DFT results

Hf2CS MAX phase by DFT-LDA → heat of formation -1.54 eV/atom
rhombohedral potassium scandium chloride (K3ScCl6) (R-3) by HSE06 hybrid DFT → heat of formation -2.23 eV/atom
orthorhombic tantalum molybdenum arsenide (TaMoAs2) (Imm2) by SCAN+rVV10 → heat of formation -0.40 eV/atom
Nb2Co3Ni3 (C222) by r2SCAN meta-GGA → heat of formation -0.13 eV/atom
orthorhombic Ti-W-Zn compound Ti3W2Zn (Cmmm) by HSE06 hybrid DFT (remark: doubtful: it includes the strain energy of another functional's geometry) → heat of formation 0.01 eV/atom
cubic W-Rh-Cu compound WRhCu4 (F-43m) by HSE06 hybrid DFT → heat of formation 0.22 eV/atom
rhombohedral niobium vanadium carbide (NbV2C2) (R-3m) by HSE06 hybrid DFT → heat of formation -0.65 eV/atom
tetragonal barium iridium rhodium boride (BaIrRhB2) (I-4m2) by LAK → heat of formation -0.57 eV/atom
tetragonal sodium silver chloride (NaAgCl2) (P-4m2) by GGA-PBEsol → heat of formation -1.09 eV/atom
trigonal CSi11 (P3m1) by optB88-vdW (remark: doubtful: it includes the strain energy of another functional's geometry) → heat of formation 0.17 eV/atom
tetragonal ordered Mg0.5Cd0.5Y (P4mm) by r2SCAN meta-GGA → heat of formation -0.15 eV/atom
tetragonal V-Pd-Zn compound VPd2Zn (P4/mmm) by r2SCAN meta-GGA → heat of formation -0.38 eV/atom